DFT results

1. TaCu2Al (P4mm): PBEsol (remark: without LO-TO splitting) top optical phonon 317 cm-1
2. Fe13Mn3 (P4/mmm): MEAM (force field) (remark: without LO-TO splitting) top optical phonon 281 cm-1
3. SnSO4 (Pnma): rVV10 (remark: without LO-TO splitting) top optical phonon 1140 cm-1
4. BaPbSn2O6 (Amm2): PBE (remark: without LO-TO splitting) top optical phonon 651 cm-1
5. PbSn2SSe2 (P-3m1), ε_biax = -3.6% in the (11-20) plane: PET-OMat-S (machine-learned potential) (remark: without LO-TO splitting) top optical phonon 206 cm-1
6. Hf3ZrO8 (P-43m): revPBE (remark: without LO-TO splitting) top optical phonon 700 cm-1
7. Ruddlesden-Popper Ba2SnO4 (I4/mmm), ε_biax = -1.2% in the (001) plane: CHGNet 0.3.0+D3(BJ) (machine-learned potential) (remark: without LO-TO splitting) top optical phonon 588 cm-1
8. alpha-Zr (P63/mmc), ε_biax = -3% in the (10-10) plane: EAM (force field) (remark: without LO-TO splitting) top optical phonon 188 cm-1
9. InTe (Fm-3m), at 0.5 GPa: r2SCAN (remark: without LO-TO splitting) top optical phonon 85 cm-1
10. YSc (P-6m2), -2.4% biaxial strain in the (0001) plane: PBEsol (remark: without LO-TO splitting) top optical phonon 180 cm-1
11. lonsdaleite (C) (P63/mmc): PBE (remark: without LO-TO splitting) top optical phonon 1295 cm-1; vs measured: C (diamond, Fd-3m): highest zone-centre phonon 1331 cm⁻¹ (Raman)
12. HfTi3O8 (C2/m): SevenNet-l3i5 (machine-learned potential) (remark: without LO-TO splitting) top optical phonon 763 cm-1